First-principles data

| compound | symmetry | case | functional | remark | result |
|---|---|---|---|---|---|
| cubic Nb (niobium) | Im-3m | free-standing [100] NW (diameter 0.46 nm), 3 atoms/cell, 300 K, I ∥ wire axis | RPBE on rescaled r²SCAN geometries | not checked against measurements; functionals differ widely on its moments | Sharvin conductance 3.67 G₀; ballistic electrical conductance divided by cross-section area 1.70 ×10¹⁵ S/m²; ballistic conductance per unit area relative to bulk 0.898; conductivity normalised by its bulk value at the same constant τ 0.844 |
| Ta2Si | I4/mcm | free-standing 0.84 nm diameter [110] nanowire, 30 atoms per repeat, as Ta20Si10, 300 K, current along the wire | r2SCAN | not checked against measurements; partly reconstructed from the ideal cut; magnetic here, unlike the bulk, perhaps spuriously; very sensitive to the Fermi level; another spin state competes | Sharvin conductance 1.11 G₀; ballistic electrical conductance divided by cross-section area 0.155 ×10¹⁵ S/m²; ballistic conductance per unit area relative to bulk 0.380; conductivity normalised by its bulk value at the same constant τ 0.181; relative contribution of the majority spin channel to the total ballistic conductance 21 % |
| orthorhombic HfSi2 (hafnium disilicide) | Cmcm | free-standing [100] NW (diameter 1.48 nm), periodic Hf13Si26 cell of 39 atoms, current parallel to the wire, at 300 K | RPBE on rescaled r²SCAN geometries | not checked against measurements; partly reconstructed from the ideal cut | ballistic conductance Gb with EF shifted by -0.2 eV 5.58 G₀; ballistic conductance Gb with EF shifted by -0.1 eV 4.14 G₀; ballistic conductance Gb with EF shifted by +0.1 eV 5.79 G₀; ballistic conductance Gb with EF shifted by +0.2 eV 5.39 G₀ |
| PtSi | Pnma | free-standing 1.35 nm diameter [010] nanowire, 34 atoms per repeat, as Pt17Si17, 300 K, current along the wire | r2SCAN | not checked against measurements | Sharvin conductance 8.98 G₀; ballistic electrical conductance divided by cross-section area 0.490 ×10¹⁵ S/m²; ballistic conductance per unit area relative to bulk 1.14; conductivity normalised by its bulk value at the same constant τ 0.738 |
| AuAl2 | Fm-3m | free-standing 1.49 nm diameter [110] nanowire, 41 atoms per repeat, as Al27Au14, 300 K, current along the wire | r2SCAN | not checked against measurements; partly reconstructed from the ideal cut | Sharvin conductance 10.6 G₀; ballistic electrical conductance divided by cross-section area 0.470 ×10¹⁵ S/m²; ballistic conductance per unit area relative to bulk 0.660; conductivity normalised by its bulk value at the same constant τ 0.495 |
| cubic RuAl (ruthenium aluminide) | Pm-3m | free-standing [110] NW (diameter 1.83 nm), periodic Al42Ru42 cell of 84 atoms, current parallel to the wire, at 300 K | RPBE on rescaled r²SCAN geometries | not checked against measurements; functionals differ widely on its moments; the k-mesh may miscount a channel | ballistic conductance Gb with EF shifted by -0.2 eV 17.5 G₀; ballistic conductance Gb with EF shifted by -0.1 eV 18.0 G₀; ballistic conductance Gb with EF shifted by +0.1 eV 14.4 G₀; ballistic conductance Gb with EF shifted by +0.2 eV 14.6 G₀ |
| hexagonal Ti (titanium) | P63/mmc | free-standing [2-1-10] NW (diameter 0.47 nm), 3 atoms/cell, 300 K, I ∥ wire axis | r2SCAN | not checked against measurements; magnetic here, unlike the bulk, perhaps spuriously; another spin state competes | Sharvin conductance 3.00 G₀; ballistic electrical conductance divided by cross-section area 1.31 ×10¹⁵ S/m²; ballistic conductance per unit area relative to bulk 2.15; conductivity normalised by its bulk value at the same constant τ 3.16; relative contribution of the majority spin channel to the total ballistic conductance 50 % |
| cubic RhSi (rhodium silicide) | P213 | free-standing [110] NW (diameter 0.44 nm), periodic Rh4Si4 cell of 8 atoms, current parallel to the wire, at 300 K | PBEsol on rescaled r²SCAN geometries | not checked against measurements; partly reconstructed from the ideal cut; run without spin, though it may be magnetic | ballistic conductance Gb with EF shifted by -0.1 eV 1.52 G₀ |
| orthorhombic Ni2Si (dinickel silicide) | Pnma | free-standing [001] NW (diameter 0.64 nm), periodic Ni14Si7 cell of 21 atoms, current parallel to the wire, at 300 K | r2SCAN | not checked against measurements; magnetic here, unlike the bulk, perhaps spuriously; functionals differ widely on its moments; another spin state competes; another spin state is nearly tied, and may conduct very differently | ballistic conductance Gb with EF shifted by -0.1 eV 2.74 G₀; ballistic conductance Gb with EF shifted by +0.1 eV 2.48 G₀ |
| PdSi | Pnma | free-standing 0.61 nm diameter [001] nanowire, 12 atoms per repeat, as Pd6Si6, 300 K, current along the wire | PBEsol on rescaled r²SCAN geometries | not checked against measurements | Sharvin conductance 1.63 G₀; ballistic electrical conductance divided by cross-section area 0.442 ×10¹⁵ S/m²; ballistic conductance per unit area relative to bulk 0.955; conductivity normalised by its bulk value at the same constant τ 0.300 |
| cubic OsSi (osmium monosilicide) | Pm-3m | free-standing [100] NW (diameter 0.94 nm), periodic Os8Si8 cell of 16 atoms, current parallel to the wire, at 300 K | PBEsol on rescaled r²SCAN geometries | not checked against measurements; functionals differ widely on its moments; its moments gain little, and may vanish with more k-points | ballistic conductance Gb with EF shifted by -0.2 eV 8.82 G₀; ballistic conductance Gb with EF shifted by -0.1 eV 8.82 G₀; ballistic conductance Gb with EF shifted by +0.1 eV 9.29 G₀; ballistic conductance Gb with EF shifted by +0.2 eV 9.22 G₀ |
| hexagonal TaSi2 (tantalum disilicide) | P6222 | free-standing [2-1-10] NW (diameter 0.83 nm), periodic Ta6Si12 cell of 18 atoms, current parallel to the wire, at 300 K | PBEsol on rescaled r²SCAN geometries | not checked against measurements; partly reconstructed from the ideal cut | Sharvin conductance 3.23 G₀; ballistic electrical conductance divided by cross-section area 0.463 ×10¹⁵ S/m²; ballistic conductance per unit area relative to bulk 1.24; conductivity normalised by its bulk value at the same constant τ 1.33 |
| orthorhombic Cu3Al | Pmmn | free-standing [010] NW (diameter 0.6 nm), a shorter than b, 12 atoms per repeat, as Al3Cu9, 300 K, current along the wire | RPBE on rescaled r²SCAN geometries | not checked against measurements; partly reconstructed from the ideal cut | ballistic conductance Gb with EF shifted by -0.2 eV 3.42 G₀; ballistic conductance Gb with EF shifted by -0.1 eV 4.08 G₀; ballistic conductance Gb with EF shifted by +0.1 eV 4.25 G₀; ballistic conductance Gb with EF shifted by +0.2 eV 5.63 G₀ |
| cubic TaN (tantalum nitride) | Fm-3m | free-standing [110] NW (diameter 0.59 nm), periodic Ta4N4 cell of 8 atoms, current parallel to the wire, at 300 K | PBEsol on rescaled r²SCAN geometries | not checked against measurements | Sharvin conductance 2.02 G₀; ballistic electrical conductance divided by cross-section area 0.578 ×10¹⁵ S/m²; ballistic conductance per unit area relative to bulk 0.347; conductivity normalised by its bulk value at the same constant τ 0.199; relative contribution of the higher-conductance spin channel to the ballistic conductance 50 % |
| trigonal Pd2Al3 | P-3m1 | free-standing [0001] NW (diameter 0.82 nm), periodic Al10Pd7 cell of 17 atoms, current parallel to the wire, at 300 K | r2SCAN | not checked against measurements | ballistic conductance Gb with EF shifted by -0.2 eV 4.83 G₀; ballistic conductance Gb with EF shifted by -0.1 eV 2.68 G₀; ballistic conductance Gb with EF shifted by +0.1 eV 5.97 G₀; ballistic conductance Gb with EF shifted by +0.2 eV 6.78 G₀ |
| hexagonal MoP (molybdenum phosphide) | P-6m2 | free-standing [10-10] NW (diameter 1.66 nm), periodic Mo42P42 cell of 84 atoms, current parallel to the wire, at 300 K | PBEsol on rescaled r²SCAN geometries | not checked against measurements; functionals differ widely on its moments | Sharvin conductance 5.49 G₀; ballistic electrical conductance divided by cross-section area 0.200 ×10¹⁵ S/m²; ballistic conductance per unit area relative to bulk 0.322; conductivity normalised by its bulk value at the same constant τ 0.0545 |